r²SCAN+rVV10 run on bare, unpassivated (-111) surface of the monoclinic polymorph of ZrO2, surface Zr atom (bonded to 6 O, and to N of the adsorbate; 0.9 Å below the adsorbate-free surface's top heavy atom; one of 2 alike) beside intact adsorbed Ti(NMe2)4, adsorbed at an areal density of 0.75/nm² finished: shortest bond length Zr-O = 2.09 Å, longest bond length Zr-O = 2.33 Å, bond length Zr-N (to the adsorbate) = 2.29 Å